Computed values

Formula, Symmetry, Case, Functional, Remark, Result
the gas-phase reaction Ru(PhEt)(chd) → Ru(PhEt) + chd, -, "PhEt: ethylbenzene, chd: 1,3-cyclohexadiene", CCSD(T)//PBE0-D3(BJ), not checked against measurements, ΔH_diss(298 K) of the bond 380.7 kJ mol⁻¹
"SiH* + * → H* + Si* on Ru(101̄5), with * a surface site", -, -, optB88-vdW//rev-vdW-DF2, the same calculation in rev-vdW-DF2 missed its lab check, activation energy from the adsorbed reactant 0.02 eV
(2×1) phase of H on Si(100) with all dimers doubly occupied (one H per dimer atom), -, "ordered monolayer of the alkyne C6H10 (Si-H* + R-C≡CH → Si-CH=CHR*, R = butyl), 3.38 molecules per nm², 2 per cell", r2SCAN+rVV10 on rev-vdW-DF2 geometries, this kind of calculation missed its lab check; such changes were mostly too negative, "work function change upon coating (vacuum level shift, no band bending) -0.91 eV"
diffusion of the Al vacancy along the Σ5 (210)[001] symmetric tilt grain boundary in CsCl-type RuAl, -, -, r2SCAN, not checked against measurements, migration barrier along [001] 1.58 eV; migration barrier along [12̄0] 2.96 eV
cobalt disilicide, "Fm3̄m, no. 225", boron atom occupying a cobalt lattice site, r2SCAN, -, relaxation volume in a 192-site supercell -4.5 Å^3; nearest defect atom–Si distance 2.29 Å; Bader charge of the B defect atom -1.55 e
"Nb-substituted InGaZnO₄ (R3m, 11.1% of the In sublattice, 1.4×10²¹ cm⁻³)", -, "crystal with Ga and Zn in separate layers, periodic array of neutral dopants, at the undoped r2SCAN lattice, site symmetry m, no spin-orbit coupling", r2SCAN, "not checked against measurements; another form is close in energy, and other methods may prefer it", mean energy of the third-lowest majority-spin Nb d level in the conduction band (above the valence band edge) 3.27 eV; bottom of the third-lowest majority-spin Nb d level in the conduction band (above the valence band edge) 3.24 eV; top of the third-lowest majority-spin Nb d level in the conduction band (above the valence band edge) 3.30 eV; filling of the third-lowest majority-spin Nb d level in the conduction band 0.0 %; share on Nb of the third-lowest majority-spin Nb d level in the conduction band 73 %
bare C54 TiSi₂(001) surface, -, "reaction Ru(chd)(CO)3 → C9H7O3Ru* + H* (by C-H scission; Ru(chd)(CO)3 = tricarbonyl(1,3-cyclohexadiene)ruthenium), 1.57 nm² cell", r2SCAN+rVV10, this method missed its lab check on barriers; includes a rearrangement of the surface; the adsorbed molecule has a nearly broken bond; the slab has a lower form, activation energy from the adsorbed state 0.95 eV
clean Ge(100)-p(2×2) with buckled dimers, -, "C atom (bonded to 3 H and C) of intact adsorbed EtOH, coverage 0.78 per nm²", r2SCAN ΔSCF on r2SCAN+rVV10 geometries, not checked against measurements, core-level C 1s binding-energy shift (relative to C bonded to 3 H and C in gaseous EtOH) -0.25 eV; initial-state part of the C 1s shift (relative to C bonded to 3 H and C in gaseous EtOH) 1.34 eV; final-state (screening) part of the C 1s shift (relative to C bonded to 3 H and C in gaseous EtOH) -1.59 eV
the reaction SiI3CH2CHCH2* → SiI2CH2CHCH2* + I* on Si-terminated NiSi2(111), -, -, harmonic transition-state theory on RPBE//rev-vdW-DF2, -, "log10 of the site-normalized backward rate constant in s⁻¹ at unit coverages, 300 °C -1.7; log10 γ at 300 °C, γ = reaction probability per gas-surface collision -14.7"
clean m-ZrO₂(1̄11), -, "N atom (in C6H18HfN3; bonded to 2 C and Hf) of the adsorbed product of the step Hf(NMe2)4 → Hf(NMe2)3* + NMe2*, coverage 0.75 per nm²", HSE06 ΔSCF on r2SCAN+rVV10 geometries, "its lab check passed, but had no case like this; the product may have lower forms", "N 1s binding energy (referenced to the vacuum level of the adsorbate-free surface, calibrated to one measured line) 402.77 eV"
polar orthorhombic (Pca21) ZrO2 with Mg on 3.12% of the cation sites and compensating vacancies on 1.56% of the O sites, -, "clamped to the polar phase's (111) plane at 0% biaxial strain, in its own lowest orientation, one quasi-random Zr31MgO63 cell", r2SCAN+rVV10, -, "cell volume normalised by the number of cation sites 33.93 Å^3; average in-plane normal stress, (σ1 + σ2)/2, tension positive 0.3 GPa"
B diffusion into the Rh(111) surface, -, "1.8 B atoms/nm², from its most stable site on the surface to that up to 2.15 Å deep", RPBE + harmonic transition-state theory on rescaled rev-vdW-DF2 geometries and vibrations, not checked against measurements, log₁₀ rate constant (s⁻¹) at 200 °C 1.3; log₁₀ rate constant (s⁻¹) at 300 °C 3.3; log₁₀ rate constant (s⁻¹) at 400 °C 4.7
the gas-phase reaction SiFI3 → SiFI + I2, -, -, ωB97M-V//PBE0-D3(BJ) in PySCF, not checked against measurements, molar reaction enthalpy at 298 K 276.6 kJ mol⁻¹
alpha-quartz silicon dioxide, "P3₂21, no. 154", "gold interstitial, charge 0, spin 1/2, about C1 symmetry, nucleus: O with 2 Si at 1.62 to 1.70 Å, 2.58 Å from the atom with the most spin", r2SCAN on HSE06 geometries, this charge is never the stable one; in a test radical the isotropic part was over 25% off the all-electron value, "isotropic hyperfine interaction with the oxygen-17 nucleus -71.6 MHz; axial component of the ¹⁷O hyperfine tensor, (A∥ − A_iso)/2 -25.2 MHz"
ruthenium monosilicide, "Pm3̄m, no. 221", "free-standing [100] nanowire (d = 0.81 nm), 12 atoms per repeat, as Ru6Si6", PBEsol on rescaled r2SCAN geometries, "functionals differ widely on its moments; its moments gain little, and may vanish with more k-points", Fermi-level DOS per atom 0.879 states/(eV atom)
a-Si₃N₄ surface bearing 4.3 NH₂ groups and 4.3 NH groups per nm², -, "reaction Co(CO)3(NO) → Co(CO)2(NO)* + CO, 1.16 nm² cell, gas at 10 Pa", transition-state theory on HSE06-D3(BJ)//r2SCAN+rVV10, r2SCAN+rVV10 missed its lab check on sticking probabilities; its edge-sharing tetrahedra may be unusually reactive; its electronic state is in doubt; one patch of a glass that a learned potential made; the adsorbed and transition states count from slightly different forms of the surface; the slab has a lower form, Arrhenius activation energy of the reaction from the adsorbed state at 250 °C 0.97 eV; base-10 logarithm of the unimolecular rate constant from the adsorbed state in s⁻¹ at 250 °C 3.5
tantalum metal, "Im3̄m, no. 229", "freestanding 1.16-nm-thick (100)-oriented thin film, 7 atomic layers, 300 K, current along [011]", r2SCAN, not checked against measurements, width-normalised ballistic conductance for a chemical potential shift of -0.2 eV 17.3 G₀/nm; width-normalised ballistic conductance for a chemical potential shift of -0.1 eV 16.4 G₀/nm; width-normalised ballistic conductance for a chemical potential shift of +0.1 eV 12.7 G₀/nm; width-normalised ballistic conductance for a chemical potential shift of +0.2 eV 11.9 G₀/nm
CsTe₂O₆, "Fd3̄m, no. 227", r2SCAN structure, r2SCAN with spin–orbit coupling + Boltzmann transport with a constant mean free path, "the same calculation in r2SCAN missed its lab check; its Fermi surface is small, so slight doping could change this greatly; the mean Hall coefficient's sign depends on the scattering that is assumed", ordinary Hall coefficient R0 in the weak-field limit at 295 K (negative for electron-like carriers) 47.5 ×10⁻¹⁰ m³/C
clean molybdenum (110) surface, -, "MoOCl4 adsorbed on a full inhibitor layer of trimethoxy(propyl)silane (bound by Si(nPr)(OMe)3 → SiC5H13O2* + CH2O* + ½ H2; 2.0 per nm²), less one molecule per cell,, 1.54 nm² cell", transition-state theory on r2SCAN+rVV10, not checked against measurements; with estimated vibrations, Arrhenius parameter Ea of molecular desorption at 400 °C 6.73 eV; log10 of the pre-exponential factor for molecular desorption in s⁻¹ at 400 °C 17.6; log10 of the first-order rate constant for molecular desorption in s⁻¹ at 250 °C -47.3; log10 of the first-order rate constant for molecular desorption in s⁻¹ at 400 °C -32.8; log10 of the first-order rate constant for molecular desorption in s⁻¹ at 550 °C -23.7
one added water molecule (whole or as two hydroxyls) in amorphous In-Ga oxide (In:Ga = 1:2), -, "mean over sites beside voids, Fermi level at the conduction band minimum, against water vapour", HSE06, "a learned potential made the glass; not checked against measurements, and a related check on crystals missed; without dispersion", "formation energy (charge 0, as two hydroxyls) -0.77 eV; formation energy (charge 0, as a whole molecule) 0.04 eV"
3C-silicon carbide, -, "tantalum atom occupying a carbon lattice site, charge +1, Ta relaxed off the site, no free-carrier scattering, 1e20 defects/cm³", HSE06 (partly with r2SCAN force constants) + T-matrix and Boltzmann transport, "the same calculation in r2SCAN missed its lab check on dopants that give free carriers; the defect's scattering is probably a little low; may not be converged in the phonon mesh; from a small supercell, whose images affect the defect strongly", κph at 300 K for a 20 nm phonon-boundary scattering length 25.8 W/m-K; κph at 300 K for a 100 nm phonon-boundary scattering length 47.7 W/m-K; κph at 300 K for a 1000 nm phonon-boundary scattering length 66.5 W/m-K
"a free-standing (10-10) film of 12 cation layers cut from α (corundum, R-3c) Al2O3", -, "indexed on a 4.8 × 4.8 × 13.0 Å cell, with 2 NH3 taken up on each face per 62 Å² cell", r2SCAN on r2SCAN+rVV10 geometries, not checked against measurements; sensitive to the arrangement of H, abs. face-to-face vacuum-level offset 0.00 eV
InGaZnO4 (R3m) with Si on 4% of the In sites (4.9×10²⁰ cm⁻³), -, "crystal with Ga and Zn in separate layers, periodic array of neutral dopants, at the undoped r2SCAN lattice, no spin-orbit coupling", r2SCAN, not checked against measurements, zone-folding-corrected Fermi velocity ratio vF(doped)/vF(undoped band) 0.99; spectral weight of the unfolded band at the Fermi surface 98 %; Si character of the band at the Fermi surface 0.5 %; wavefunction weight of the undoped band on the replaced atom at kF 1.2 %
"(Zn, W) co-doped monoclinic ZrO₂ (P21/c) with 3.12% Zn and 3.12% W on the cation sites", -, "stress-free, one quasi-random Zr30ZnWO64 cell", r2SCAN+rVV10, not checked against measurements, direction-averaged optical permittivity 4.96